Computed values

At the GGA-PBEsol level, the BaAuGe(11-20) surface (space group P-6m2) (6.7 Å thick film) shows an average DOS within approximately ±0.2 eV of the Fermi level of 0.808 states/eV per atom.
At the HSE level, the (110) surface of TaNbW2 (space group P4/mmm) (4.5 Å film) (remark: doubtful) shows an average DOS within approximately ±0.2 eV of the Fermi level of 0.967 states/eV per atom.
According to LDA, a (10-10)-oriented slab of Zr3Ir2PdAl3 (~12 Å thick, indexed on the ordered crystal's axes, outermost Zr replaced by Ti) has an average DOS within approximately ±0.2 eV of the Fermi level of 0.675 states/eV per atom.
According to WC, the (11-20) surface of SrYPt2P2 (space group P-3m1) (8.2 Å film) has an average DOS within approximately ±0.2 eV of the Fermi level of 0.624 states/eV per atom.
At the r²SCAN level, the Sn5BiSe6(0 1 0) surface (space group C2/m) (6.2 Å thick film) (remark: doubtful) shows an average DOS within approximately ±0.2 eV of the Fermi level of 0.249 states/eV per atom.
According to r²SCAN, the ordered Sr0.5Ca0.5AuSn(11-20) surface (space group P-3m1) (4.8 Å thick film) has an average DOS within approximately ±0.2 eV of the Fermi level of 0.404 states/eV per atom.
At the HSE level, BaPtNiAl5 (space group Imm2) shows an average DOS within approximately ±0.2 eV of the Fermi level of 0.260 states/eV per atom.
At the r²SCAN level, the (101) surface of Zr5Fe4Rh (space group P4/mmm) (6.2 Å film) shows an average DOS within approximately ±0.2 eV of the Fermi level of 0.776 states/eV per atom, a spin polarisation near the Fermi level of -24.69 % and a maximum local spin moment of 2.619 μB.
At the r2SCAN+SOC level, the TiTa2(1 1 0) surface (space group I4/mmm) (7.0 Å thick film) shows an average DOS within approximately ±0.2 eV of the Fermi level of 1.545 states/eV per atom.
At the r²SCAN level, the MgAg2Cu(1 0 0) surface (space group I-4m2) (7.9 Å thick film) shows an average DOS within approximately ±0.2 eV of the Fermi level of 0.301 states/eV per atom.
At the r²SCAN level, the (100) surface of CaNi4Sb2 (space group I4/mcm) (7.6 Å film) shows an average DOS within approximately ±0.2 eV of the Fermi level of 0.773 states/eV per atom.
At the r2SCAN+SOC level, Zr2Ir6B (space group Fm-3m) shows an average DOS within approximately ±0.2 eV of the Fermi level of 0.370 states/eV per atom.
According to LDA, a sheet of HfZrSeTe3 (space group Cm) (2 layers) has an average DOS within approximately ±0.2 eV of the Fermi level of 0.209 states/eV per atom.
At the vdW-DF-C09 level, the AgCuZn2(11-20) surface (space group R-3m) (4.1 Å thick film) (remark: doubtful) shows an average DOS within approximately ±0.2 eV of the Fermi level of 0.350 states/eV per atom.
At the PBEsol+SOC level, the CsCl-type SmRh(1 1 0) surface (4.8 Å thick film) shows an average DOS within approximately ±0.2 eV of the Fermi level of 5.069 states/eV per atom, a maximum local spin moment of 5.364 μB and a largest absolute orbital contribution to an atom's magnetic moment of 1.978 μB.
At the HSE level, the (110) surface of Y5Pd4Ga (space group P4/mmm) (4.9 Å film) shows an average DOS within approximately ±0.2 eV of the Fermi level of 0.564 states/eV per atom.
According to HSE, Sc3IrGa5 (space group P-62m) (remark: doubtful) has an average DOS within approximately ±0.2 eV of the Fermi level of 0.265 states/eV per atom.
According to SOGGA, the NbW2Mo(1 1 0) surface (space group Fm-3m) (11.2 Å thick film) has an average DOS within approximately ±0.2 eV of the Fermi level of 0.706 states/eV per atom.
According to HSE, the (100) surface of LaFeSn3 (space group I4mm) (7.0 Å film) has an average DOS within approximately ±0.2 eV of the Fermi level of 0.317 states/eV per atom, a spin polarisation near the Fermi level of -30.72 % and a maximum local spin moment of 2.953 μB.
According to GGA-PBEsol, the Hf3RhCu2(1 1 0) surface (space group P4/mmm) (9.2 Å thick film) has an average DOS within approximately ±0.2 eV of the Fermi level of 0.905 states/eV per atom.
At the HSE level, the La3Pd(1 0 0) surface (space group Pnma) (10.8 Å thick film) shows an average DOS within approximately ±0.2 eV of the Fermi level of 1.006 states/eV per atom.
At the WC level, the (110) surface of VMn5Ga4 (space group P4/mmm) (8.0 Å film) (remark: doubtful) shows an average DOS within approximately ±0.2 eV of the Fermi level of 0.735 states/eV per atom, a spin polarisation near the Fermi level of -33.32 % and a maximum local spin moment of 3.217 μB.
According to GGA-PBEsol, CsCuAs (space group C2/m) has an average DOS within approximately ±0.2 eV of the Fermi level of 0.681 states/eV per atom, a G_VRH of 11.45 GPa, a VRH-averaged elastic modulus E of 29.50 GPa, a ν (Hill average) of 0.289, a polycrystalline longitudinal sound velocity of 2.773 km s⁻¹ and a polycrystalline transverse sound velocity of 1.511 km s⁻¹.
According to HSE, a (001) film of TaNb11 (about 15 Å thick, with W for the outermost Nb) has an average DOS within approximately ±0.2 eV of the Fermi level of 1.008 states/eV per atom.
At the optB86b-vdW level, TiTaMoRh (space group F-43m) shows an average DOS within approximately ±0.2 eV of the Fermi level of 0.503 states/eV per atom and a mean Fermi velocity ⟨vF⟩ of 3.417 10⁵ m/s.
At the N12 level, SnAsSe3 (space group R3m) shows an average DOS within approximately ±0.2 eV of the Fermi level of 0.522 states/eV per atom.
According to HSE, the CaZnGa3(1 0 0) surface (space group I-4m2) (8.3 Å thick film) has an average DOS within approximately ±0.2 eV of the Fermi level of 0.313 states/eV per atom.
At the LDA level, the SnGe4C(0 1 0) surface (space group Cm) (5.7 Å thick film) shows an average DOS within approximately ±0.2 eV of the Fermi level of 0.533 states/eV per atom.
At the r2SCAN+D3(BJ) level, the NbAu(1 0 0) surface (space group Cmme) (3.6 Å thick film) shows an average DOS within approximately ±0.2 eV of the Fermi level of 0.660 states/eV per atom.
At the r²SCAN level, the (100) surface of Ag3SiTe4 (space group I-42m) (9.2 Å film) (remark: doubtful) shows an average DOS within approximately ±0.2 eV of the Fermi level of 0.245 states/eV per atom.
According to rMS-RPBEl, the elemental iron(1 1 1) surface (space group Fm-3m) (7.9 Å thick film) has an average DOS within approximately ±0.2 eV of the Fermi level of 1.212 states/eV per atom and a spin polarisation near the Fermi level of -72.41 %.
According to GGA-PBEsol, the (0001) surface of MnPt3 (space group P63/mmc) (6.8 Å film) has an average DOS within approximately ±0.2 eV of the Fermi level of 1.187 states/eV per atom, a spin polarisation near the Fermi level of -0.09 % and a maximum local spin moment of 3.957 μB.